First-principles data

[r2SCAN+rVV10 with HSE06 band edges] F-43m AlSb(110) on Pnma LaGaO3(001): valence offset (film less substrate) = 3.16 eV, conduction offset (film less substrate) = -0.79 eV
[r2SCAN+rVV10] Hf(0001)–NaF(001) (rock salt type) interface: spacing = 2.48 Å
[r2SCAN] Al₂O₃ with a largely disordered PbZn overlayer (remark: a learned potential made the glass; this method failed its lab check): effective work function = 3.926 eV
[r2SCAN] platinum contact on GaN, Pt(001)/GaN(0001), with beryllium on the gallium site at the interface, 1.42×10¹⁴/cm² (remark: the cell has a built-in field; a lone dopant may differ; an idealized interface; this method failed its lab check on Si and Ge): electron barrier = 1.65 eV, hole barrier = 0.70 eV
[r2SCAN] 4H-SiC/Zr₀.₆Ta₀.₄O₂.₂ interface (remark: a learned potential made the glass): insulator density = 6.097 g/cm³, insulator's optical permittivity = 4.300
[r2SCAN+rVV10] monoclinic HfO₂(111̄)/cubic ZrN(100) stack (remark: this method missed its lab check): static permittivity of the film along the normal = 16.8
[r2SCAN+rVV10] fcc Cu(100)/orthorhombic ZrSi(010) stack: work of separation = 2.97 J/m², shortest distance across = 2.24 Å, contact potential = 0.07 eV
[r2SCAN] Al₂O₃ with a Tl₃Ir overlayer (remark: a learned potential made the glass): work function of the parted electrode = 3.441 eV, unrelaxed work of separation = 0.317 J/m²
[r2SCAN] HfO₂ with an InSi overlayer (remark: a learned potential made the glass): work function of the parted electrode = 4.115 eV, unrelaxed work of separation = 0.873 J/m²
[r2SCAN+rVV10 with HSE06 band edges] Cmcm BaPd(010) on F-43m ZnSe(100) (remark: this method failed a lab check: a barrier's change between two metals on one substrate): electron barrier = 0.56 eV, hole barrier = 1.78 eV
[r2SCAN] largely disordered AlCu on amorphous ZrO2 with 4.5 O/nm² between them (remark: a learned potential made the glass): work function of the parted electrode = 5.029 eV
[r2SCAN+rVV10 with HSE06 band edges] orthorhombic NbB(010)/rhombohedral YOF(0001) Schottky contact (remark: this method failed a lab check: a barrier's change between two metals on one substrate): electron barrier = 1.62 eV, hole barrier = 5.04 eV
[r2SCAN] Si(111) with a PtSi overlayer, with Al segregation: interface energy = 0.56 J/m²
[r2SCAN+rVV10 with HSE06 band edges] Fm-3m Co2FeSi(110) on Cc Ga2Se3(010) (remark: this method failed a lab check: a barrier's change between two metals on one substrate): electron barrier = 0.52 eV, hole barrier = 1.54 eV
[r2SCAN+rVV10] Sn(100)–TiC(001) (rock salt type) interface: work of separation = 1.56 J/m², work of adhesion (at most twice the metal's surface energy) = 1.19 J/m², contact angle = 0 degrees, spacing = 2.32 Å
[r2SCAN] ZrO₂ with a crystalline TaWC₂ overlayer, with 4.5 O/nm² at the interface (remark: a learned potential made the glass): work function of the parted electrode = 6.692 eV
[r2SCAN+rVV10] Mo(110)–CaO(110) (rock salt type) interface (remark: this method failed a lab check: a work of adhesion's change between two substrates): work of separation = 1.61 J/m², work of adhesion (at most twice the metal's surface energy) = 1.61 J/m², contact angle = 121 degrees
[r2SCAN] AlGaN₂(101̄0) with an Ag₃Sn overlayer: interface energy = 1.69 J/m²
[r2SCAN+rVV10] rock-salt NbN(100)/TaN(101̄0) (P6̄m2) stack: work of separation = 1.90 J/m², shortest distance across = 1.96 Å, contact potential = -2.22 eV
[r2SCAN+rVV10] orthorhombic Mo₂C(010)/orthorhombic AlInN₂(010) [wurtzite (10-10)] stack (remark: this method failed a lab check: work of separation): work of separation = 3.15 J/m²
[r2SCAN+rVV10 with HSE06 band edges] hexagonal Ta₂AlC(0001)/monoclinic V₂O₅(001) Schottky contact (remark: this method failed a lab check: a barrier's change between two metals on one substrate): electron barrier = 0.23 eV, hole barrier = 2.60 eV
[HSE06] Si substituting for Ga at the Pt(110)/β-Ga₂O₃(100) interface, 1.89×10¹⁴/cm² (remark: a lone dopant may differ; an idealized interface; the same calculation in r2SCAN failed its lab check on Si and Ge): segregation energy (from the interior of β-Ga2O3) = -1.06 eV, shift of the electron barrier (doped less clean) = -0.64 eV
[r2SCAN+rVV10] Sb(0001)–SiC(110) (zinc blende structure) interface: spacing = 1.80 Å
[r2SCAN+rVV10] P21/m Nb2Se3(10-1) on P21 HfZrO4(001) [ferroelectric hafnia (100)] (remark: this method failed a lab check: work of separation): work of separation = 0.58 J/m²